DFT results

- tetragonal NdRuSi (#129): DFT (r2SCAN) average QTAIM atomic volume of Nd 23.2 Å3, average QTAIM atomic volume of Ru 18.7 Å3, average QTAIM atomic volume of Si 19.9 Å3
- triclinic (C4H6O4)(CH4N2S)2 (#2): r2SCAN+rVV10 average QTAIM atomic volume of C 6.9 Å3, average QTAIM atomic volume of H 4.4 Å3, average QTAIM atomic volume of O 15.5 Å3, average QTAIM atomic volume of N 16.4 Å3, average QTAIM atomic volume of S 30.8 Å3
- KCO (I4/mmm): DFT (r2SCAN) electric field gradient V_zz at O 16.4 ×10²¹ V/m², asymmetry parameter of the electric field gradient at O 0.00, magnitude of C_Q(O) 10.1 MHz, max. NQR freq. (O) 3.04 MHz
- rhombohedral Bi3Mg2Sb3O14 (#166): DFT (r2SCAN) 5p orbital population per Sb atom (occupied states) 1.1, centre of gravity of the occupied Sb 5p states with respect to the top of the valence band -5.21 eV, 2p orbital population per O atom (occupied states) 5.1, centre of gravity of the occupied O 2p states with respect to the top of the valence band -2.82 eV
- monoclinic Y3VO5(OH)3 (#11): r2SCAN+U mean local plus induced spin moment per V atom 1 μ_B
- trigonal CsPtCuH6 (#149): r2SCAN shifted to the HSE06 gap refractive index at 589 nm (E ⊥ c) 2.46, refractive index n in the crystallographic c direction at λ = 589 nm 1.94
- triclinic C16H20Cl2CuN4O10 (#2): r2SCAN+rVV10 local magnetic moment on Cu 0.65 μ_B
- monoclinic NbO(PO4) (niobium oxyphosphate) (#9): hybrid DFT (HSE06) calculated direct gap E_g^dir 4.96 eV, calculated band gap including spin-orbit coupling 4.82 eV
- triclinic TlCu2(SeO3)2 (#2): DFT (r2SCAN) N(E_F) including spin-orbit coupling 0.20 per eV per atom
- trigonal PaRhSbH (#156): DFT (r2SCAN) closest Rh–H contact distance 1.67 Å, closest Pa–H contact distance 2.53 Å, closest Rh–Sb contact distance 2.63 Å
- rhombohedral Co2ScSnO6 (#146): r2SCAN+U elastic constant C11 322 GPa, elastic constant C12 153 GPa, elastic constant C13 121 GPa, elastic constant C33 255 GPa, elastic constant C44 78.6 GPa, elastic constant C14 3.2 GPa
- monoclinic KCuTiTeSeS (#11): DFT (r2SCAN) electric field gradient V_zz at Te -11.4 ×10²¹ V/m², asymmetry parameter of the electric field gradient at Te 0.04, electric field gradient V_zz at Se 8.80 ×10²¹ V/m², asymmetry parameter of the electric field gradient at Se 0.84, electric field gradient V_zz at S -2.24 ×10²¹ V/m², asymmetry parameter of the electric field gradient at S 0.41
- LiZnBO3 (P-1): DFT (r2SCAN) B/G ratio 2.21, longitudinal wave velocity 6.42 km s⁻¹, transverse wave speed c_T 3.41 km s⁻¹, average sound velocity 3.81 km s⁻¹, Debye temperature 529 K, minimal lattice thermal conductivity (k_min) 1.6 W/(m K)
- orthorhombic GaAlO3 (#33): r2SCAN shifted to the HSE06 gap long-wavelength index of refraction 1.79, clamped-ion dielectric permittivity ε(∞) 3.21, real refractive index (589 nm) 1.81, long-wavelength refractive-index anisotropy 0.027, birefringence value (Δn) at λ = 589 nm 0.027, reciprocal dispersive power 60
- orthorhombic SrLaGa3O7 (#35): DFT (r2SCAN) conduction-band effective mass 0.41 m0
- rhombohedral Sc2Mg2Zn15 (#166): DFT (r2SCAN) D(E_F) 0.27 per eV per atom